With DFT-HSE06, we obtain for a W dopant on a Hf site paired with a Si dopant on a Hf site in monoclinic HfO2 (space group No. 14) (net spin 1 μB at charge -1 and 2 μB at charge -2, in a metastable form at charge -2) (remark: may be a broken-symmetry spin state; such energies were too low in their lab check) a vertical photoionization energy for electron emission from charge state -2 of 1.87 eV.
With DFT-HSE06, we obtain for C on Si's site next to interstitial Cl in diamond cubic Si (space group Fd-3m) (net spin 0 μB at charge +1 and 1 μB at charge 0) (remark: such energies were too low in their lab check) a vertical photoionization energy for electron emission from charge state 0 of 0.41 eV and a vertical photoluminescence energy for hole capture at charge 0 of 0.73 eV.
Calculations on a Sb dopant on a Hf site in HfZrO4 (space group No. 7) (net spin 1 μB at charge -2 and 0 μB at charge -3, in a metastable form at charge -3) with HISS (remark: one charge is never the lowest (negative U); the same atoms are lower as another defect; such values missed their lab check) yield a vertical photoionization energy for electron emission from charge state -3 of 2.15 eV.
With DFT-HSE06, we obtain for the N interstitial in monoclinic ZrO2 (space group No. 14) (net spin 1 μB at charge +4 and 0 μB at charge +3, in a metastable form at charge +4) (remark: one charge is never the lowest (negative U); the host also self-traps holes; such energies were too low in their lab check) a vertical photoionization energy for hole emission from charge state +4 of 1.30 eV.
With DFT-r2SCAN, we obtain for a missing Ga atom paired with a P dopant on a N site in GaN (net spin 1 μB at charge 0 and 0 μB at charge -1) (remark: the same atoms are lower as another defect; it has rearranged away from the named sites; one charge would lose its carrier to a band; such energies were too low in their lab check) a vertical photoionization energy for electron emission from charge state -1 of 1.60 eV and a vertical photoluminescence energy for hole capture at charge -1 of 0.76 eV.
With DFT-HSE06, we obtain for C on Si's site next to F on C's site in 4H-SiC (space group P63mc) (on the hexagonal site of Si and the quasi-cubic site of C, net spin 1 μB at charge 0 and 0 μB at charge -1) (remark: such energies were too low in their lab check) a vertical photoionization energy for electron emission from charge state -1 of 0.89 eV and a vertical photoluminescence energy for hole capture at charge -1 of 2.25 eV.
Calculations on a Re dopant on a Ga site in beta-Ga2O3 (space group No. 12) (on the Ga site with 6 O neighbours at a mean 2.00 Å, net spin 0 μB at charge +4 and 1 μB at charge +3, in a metastable form at charge +4) with HISS (remark: the host also self-traps holes; such values missed their lab check) yield a vertical photoionization energy for hole emission from charge state +4 of 2.05 eV.
With DD-r2SCAN, we obtain for As on Al's site in wurtzite AlN (space group P63mc) (net spin 0 μB at charge 0 and 1 μB at charge -1) (remark: one charge is never the lowest (negative U); such values missed their lab check) a vertical photoionization energy for electron emission from charge state -1 of 3.23 eV and a vertical photoluminescence energy for hole capture at charge -1 of 3.41 eV.
With DFT-HSE06, we obtain for a Ga dopant on a Ti site in rutile TiO2 (space group No. 136) (net spin 2 μB at charge +1 and 1 μB at charge 0) (remark: depends on the cell's size; the host also self-traps holes; such energies were too low in their lab check) a vertical photoionization energy for hole emission from charge state +1 of 1.67 eV.
With HISS, we obtain for a Te dopant on an O site in bixbyite In2O3 (net spin 0 μB at charge +2 and 1 μB at charge +1) (remark: one charge is never the lowest (negative U); such values missed their lab check) a vertical photoionization energy for electron emission from charge state +1 of 2.09 eV.
Calculations on the H interstitial paired with a missing Si atom in α-quartz SiO2 (net spin 0 μB at charge -1 and 1 μB at charge -2) with DFT-HSE06 (remark: a lower electronic state was found; one charge is never the lowest (negative U); such energies were too low in their lab check) yield a vertical photoionization energy for electron emission from charge state -2 of 6.34 eV and a vertical photoluminescence energy for hole capture at charge -2 of 1.48 eV.
Calculations on a P dopant on a Si site paired with a Ge dopant on a Si site in β-Si3N4 (space group No. 176) (net spin 1 μB at charge 0 and 0 μB at charge -1, in a metastable form at charge 0) with DFT-HSE06 (remark: one charge is never the lowest (negative U); it has rearranged away from the named sites; such energies were too low in their lab check) yield a vertical photoionization energy for electron emission from charge state -1 of 4.81 eV and a vertical photoluminescence energy for hole capture at charge -1 of 0.95 eV.
Calculations on a Fe dopant on a La site in A-La2O3 (net spin 6 μB at charge +1 and 5 μB at charge 0) with DFT-r2SCAN (remark: the spin is unsure; the host also self-traps holes; such energies were too low in their lab check) yield a vertical photoionization energy for hole emission from charge state +1 of 0.93 eV.
With DD-r2SCAN, we obtain for a Zn antisite on the Ga site paired with a W dopant on an In site in monoclinic InGaZnO4 (space group No. 10) (with its cations ordered, on the In site with 6 O neighbours at a mean 2.19 Å, net spin 1 μB at charge +1 and 2 μB at charge 0, in a metastable form at charge +1) (remark: such values missed their lab check) a vertical photoionization energy for electron emission from charge state 0 of 1.73 eV and a vertical photoluminescence energy for hole capture at charge 0 of 2.35 eV.
Calculations on a P antisite on the Ga site in GaP (net spin 0 μB at charge 0 and 1 μB at charge -1) with DFT-r2SCAN (remark: such energies were too low in their lab check) yield a vertical photoionization energy for electron emission from charge state -1 of 0.52 eV and a vertical photoluminescence energy for hole capture at charge -1 of 1.32 eV.
With DFT-r2SCAN, we obtain for a Ti dopant on a Si site in orthorhombic Si2N2O (space group No. 36) (net spin 1 μB at charge -1 and 2 μB at charge -2) (remark: one charge is never the lowest (negative U); the spin is unsure; one charge would lose its carrier to a band; such energies were too low in their lab check) a vertical photoionization energy for electron emission from charge state -2 of 0.63 eV and a vertical photoluminescence energy for hole capture at charge -2 of 5.00 eV.